Calculated properties

## amorphous InGaZnO4 of low density (4.75 g/cm³), O atom (bonded to 2 Ga and 1 Zn at 1.81 to 1.99 Å), defect-free, quenched sample 6
r2SCAN meta-GGA results
remark: such values missed their lab check; a learned potential made the glass
oxygen-17 quadrupolar coupling C_Q: 4.87 MHz
electric field gradient asymmetry parameter: 0.66